DFT results

Sc2CuGe2 in C2/m, (010) surface, 6.0 Å film; PBEsol; density of states within about 0.2 eV of the Fermi level: 0.692 states/eV per atom